DFT results

Q: What does PBEsol give for a slab model of the (100) surface of GeO2 (t ≈ 11 Å, outermost O atoms replaced with Te)?
A: The mean distance to the nearest neighbour is 2.027 Å, the height between the outermost atoms is 14.66 Å and the distance from a replaced site to the nearest atom of the rest of the film is 3.774 Å.

Q: What does PBE give for the (100) surface of LaNi2P2 (I4/mmm) (8.0 Å film)?
A: The mean distance to the nearest neighbour is 2.366 Å, the distance between the film's outermost nuclei is 6.256 Å and the shortest distance between two atoms is 2.191 Å.

Q: What does PBEsol give for HgZnSSe (11-20) (P3m1) (d_slab = 8.0 Å)?
A: The mean distance to the nearest neighbour is 2.382 Å, the distance between the film's outermost nuclei is 6.977 Å and the shortest distance between two atoms is 2.267 Å.

Task: estimate the PBE result for GeSiO4 (110) (C222_1) (d_slab = 10.2 Å).
Answer: mean distance to the nearest neighbour 1.667 Å, distance between the film's outermost nuclei 6.912 Å and shortest distance between two atoms 1.631 Å

Q: What does PBE give for B19 MoIr (110) (Pmma) (d_slab = 5.9 Å)?
A: The mean distance to the nearest neighbour is 2.571 Å, the distance between the film's outermost nuclei is 4.463 Å and the shortest distance between two atoms is 2.518 Å.

Task: estimate the PBEsol result for InGaPAs (11-20) (R3m) (d_slab = 4.1 Å).
Answer: mean distance to the nearest neighbour 2.385 Å, distance between the film's outermost nuclei 2.875 Å and shortest distance between two atoms 2.288 Å

Task: estimate the r2SCAN result for ZrHfC2 (10-10) (R-3m) (d_slab = 4.7 Å).
Answer: mean distance to the nearest neighbour 2.148 Å, distance between the film's outermost nuclei 3.564 Å and shortest distance between two atoms 2.128 Å

Task: estimate the PBEsol result for SrScSn2Si2 (010) (Amm2) (d_slab = 4.2 Å).
Answer: mean distance to the nearest neighbour 2.815 Å, distance between the film's outermost nuclei 3.460 Å and shortest distance between two atoms 2.752 Å

Q: What does rev-vdW-DF2 give for a 2D sheet of rhombohedral CrBr3 (1L nanosheet)?
A: The mean distance to the nearest neighbour is 2.502 Å, the height between the outermost atoms is 2.871 Å and the lattice constant a is 6.326 Å.

Task: estimate the PBEsol result for δ′-Ti2N (001) (d_slab = 11.0 Å).
Answer: mean distance to the nearest neighbour 2.037 Å, distance between the film's outermost nuclei 9.008 Å and shortest distance between two atoms 2.001 Å

Task: estimate the PBEsol result for Mg2PdZn (110) (P4/mmm) (d_slab = 6.8 Å).
Answer: mean distance to the nearest neighbour 2.712 Å, distance between the film's outermost nuclei 4.691 Å and shortest distance between two atoms 2.614 Å

Q: What does PBE give for Au2Ni3Sn2 (001) (C2/m) (d_slab = 15.1 Å)?
A: The mean distance to the nearest neighbour is 2.570 Å, the distance between the film's outermost nuclei is 13.29 Å and the shortest distance between two atoms is 2.522 Å.

Q: What does r2SCAN give for SrCaN (110) (P2/m) (d_slab = 12.6 Å)?
A: The mean distance to the nearest neighbour is 2.421 Å, the distance between the film's outermost nuclei is 11.31 Å and the shortest distance between two atoms is 2.317 Å.

Task: estimate the PBEsol result for orthorhombic PdSi (001) (d_slab = 9.1 Å).
Answer: mean distance to the nearest neighbour 2.414 Å, distance between the film's outermost nuclei 7.996 Å and shortest distance between two atoms 2.393 Å

Task: estimate the PBEsol result for Mg3ZnO4 (11-20) (R-3m) (d_slab = 7.5 Å).
Answer: mean distance to the nearest neighbour 2.033 Å, distance between the film's outermost nuclei 5.916 Å and shortest distance between two atoms 1.982 Å

Task: estimate the PBEsol result for the (010) surface of NbPt2 (Immm) (5.9 Å film).
Answer: mean distance to the nearest neighbour 2.741 Å, distance between the film's outermost nuclei 3.870 Å and shortest distance between two atoms 2.704 Å

Task: estimate the PBE result for Zr5CN4 (110) (I4/mmm) (d_slab = 4.6 Å).
Answer: mean distance to the nearest neighbour 2.219 Å, distance between the film's outermost nuclei 2.339 Å and shortest distance between two atoms 2.196 Å

Task: estimate the PBEsol result for GeSiC (11-20) (P3m1) (d_slab = 8.2 Å).
Answer: mean distance to the nearest neighbour 1.967 Å, distance between the film's outermost nuclei 8.276 Å and shortest distance between two atoms 1.805 Å

Task: estimate the r2SCAN result for InCl (001) (Cmcm) (d_slab = 15.8 Å).
Answer: mean distance to the nearest neighbour 2.805 Å, distance between the film's outermost nuclei 13.04 Å and shortest distance between two atoms 2.711 Å

Task: estimate the r2SCAN+rVV10 result for a sheet of W2Te3S (Cm) (1 layer).
Answer: mean distance to the nearest neighbour 2.562 Å, height between the outermost atoms 3.856 Å, lattice constant a 6.863 Å and lattice constant b 11.91 Å

Task: estimate the PBEsol result for CuAl2-type AgIn2 (101) (d_slab = 10.8 Å).
Answer: mean distance to the nearest neighbour 2.854 Å, distance between the film's outermost nuclei 9.552 Å and shortest distance between two atoms 2.815 Å

Q: What does PBEsol give for NiB (001) (Cmcm) (d_slab = 10.4 Å)?
A: The mean distance to the nearest neighbour is 1.928 Å, the distance between the film's outermost nuclei is 8.825 Å and the shortest distance between two atoms is 1.786 Å.

Task: estimate the PBEsol result for a slab model of the (110) surface of GaP (t ≈ 10 Å, outermost P atoms replaced with Sb).
Answer: mean distance to the nearest neighbour 2.370 Å, height between the outermost atoms 8.877 Å and distance from a replaced site to the nearest atom of the rest of the film 2.541 Å

Q: What does PBE give for the (010) surface of FeNiB2 (Pmn21) (20.8 Å film) (remark: doubtful)?
A: The mean distance to the nearest neighbour is 1.956 Å, the distance between the film's outermost nuclei is 19.63 Å and the shortest distance between two atoms is 1.800 Å.